Calculated properties

With LAK on r2SCAN geometries, we obtain for a metal with a share of the trapped electrons at an O vacancy holding one H (charge -1; with two electrons trapped on metals) in a-InGaZnO4 at a low density of 5.53 g/cm³ (remark: such values missed their lab check; a learned potential made the glass; some sites may ionize in a larger cell; some sites aren't minima in HSE06; some sites include a lasting rearrangement of the glass; most sites are probably less stable than at charge +1) a ⁶⁷Zn QCC magnitude (C_Q), avg. of 12 sites where the metal is Zn of 33.0 MHz, a min abs(C_Q) of ⁶⁷Zn over 12 sites where the atom is Zn of 18.2 MHz, a maximum magnitude of the ⁶⁷Zn quadrupolar coupling constant C_Q over 12 sites where that atom is Zn of 50.6 MHz and a SD (1σ) of abs(C_Q) for ⁶⁷Zn over 12 Zn sites of 10.2 MHz.
With LAK on r2SCAN geometries, we obtain for a metal with a share of the trapped electrons at an O vacancy holding one H (charge -1; with two electrons trapped on metals) in amorphous In-Ga-Zn-O (In:Ga:Zn = 2:1:3) (remark: such values missed their lab check; a learned potential made the glass; most sites may ionize in a larger cell; some sites aren't minima in HSE06; some sites include a lasting rearrangement of the glass; most sites are probably less stable than at charge +1) a ⁶⁷Zn QCC magnitude (C_Q), avg. of 10 sites where the metal is Zn of 22.4 MHz, a min abs(C_Q) of ⁶⁷Zn over 10 sites where the atom is Zn of 13.0 MHz, a maximum magnitude of the ⁶⁷Zn quadrupolar coupling constant C_Q over 10 sites where that atom is Zn of 39.2 MHz and a SD (1σ) of abs(C_Q) for ⁶⁷Zn over 10 Zn sites of 8.3 MHz.
With r2SCAN meta-GGA, we obtain for the nearest metal to an H on metal at interstitial H (charge -1) in amorphous In-Ga-Zn oxide (In:Ga:Zn = 1:3:6) (remark: such values missed their lab check; a learned potential made the glass; some sites include a lasting rearrangement of the glass; most sites probably have a lower form) a ⁶⁷Zn QCC magnitude (C_Q), avg. of 23 sites where the metal is Zn of 20.8 MHz, a min abs(C_Q) of ⁶⁷Zn over 23 sites where the atom is Zn of 8.3 MHz, a maximum magnitude of the ⁶⁷Zn quadrupolar coupling constant C_Q over 23 sites where that atom is Zn of 42.8 MHz, a SD (1σ) of abs(C_Q) for ⁶⁷Zn over 23 Zn sites of 7.8 MHz, a mean abs(C_Q) of ⁶⁷Zn over 18 sites coordinated by 3 O and 1 H of 22.0 MHz and a mean abs(C_Q) of ⁶⁷Zn over 5 sites coordinated by 4 O and 1 H of 16.5 MHz.